Simulation summary

## Immm Rb2PtS2(001) grown on R-3c Al2O3(11-23), coincidence cell 2
r2SCAN+rVV10 results
work of separation (WoS): 0.869 J/m^2
minimum atom–atom distance between film and substrate: 2.48 Å
interfacial dipole: -3.04 eV

## HfNCl/WTe2 bilayer
r2SCAN+rVV10 results
adhesion energy: 14.6 meV Å⁻²
vertical distance between the layers: 3.63 Å
interfacial dipole: -0.105 eV

## P63/mmc C(0001) grown on C2/m MgV2O6(001)
r2SCAN+rVV10 results
remark: this method failed a lab check: work of separation
work of separation (WoS): 0.290 J/m^2

## LaOI/BiITe bilayer
r2SCAN+rVV10 results
adhesion energy: 10.2 meV Å⁻²
vertical distance between the layers: 3.80 Å
interfacial dipole: -0.0682 eV

## PdMnGe(11-21) surface (space group P-62m, No. 189)
DFT (r2SCAN) results
specific surface energy: 1.1 J/m^2

## F-43m InP(110)/Pnma P2O5(100) interface
r2SCAN+rVV10 with HSE06 band edges results
VBO (InP − P2O5): 5.57 eV
CBO (InP − P2O5): -0.658 eV

## Fm-3m Ag(111) grown on I-42d AgAlTe2(101)
r2SCAN+rVV10 results
remark: this method failed a lab check: work of separation
work of separation (WoS): 0.958 J/m^2

## P-3m1 ThCu2P2(0001)/P63/mmc MoTe2(0001) interface
r2SCAN+rVV10 with HSE06 band edges results
VBO (ThCu2P2 − MoTe2): 0.589 eV
CBO (ThCu2P2 − MoTe2): -0.270 eV

## I41/amd ZrSiO4(110) on P41212 SiO2(101)
r2SCAN+rVV10 results
minimum atom–atom distance between film and substrate: 1.64 Å
interfacial dipole: -1.97 eV

## Au(001) coating on ZnF2(110)
r2SCAN+rVV10 with HSE06 band edges results
n-SBH: 1.36 eV

## Fm-3m Xe(100)/P-4m2 InGaP2(100) [zincblende (110)] interface
r2SCAN+rVV10 with HSE06 band edges results
VBO (Xe − InGaP2): -2.88 eV
CBO (Xe − InGaP2): 2.31 eV

## Na(110) coating on Sr2TiO4(001)
r2SCAN+rVV10 results
remark: this method failed a lab check: a work of adhesion's change between two substrates
interfacial cleavage energy: 0.590 J/m^2
W_adh (upper limit 2 × metal surface energy): 0.526 J/m^2
wetting angle θ: 0 °